Calculated properties

When the band of the bend of SiH bonded to three Si (the lower in wavenumber of 2 such; 7 modes per cell) at the reacting site after the step Si-H* + Ir(acac)3 → Si-Ir(acac)2* + Hacac on Si(100)-(2×1), with one H on each dimer atom (1.2 nm² cell) is calculated with DFT (PBEsol) (remark: not checked against measurements; the product may have lower forms), the IR intensity per cell from the dynamic dipole normal to the surface is 0.8 km/mol.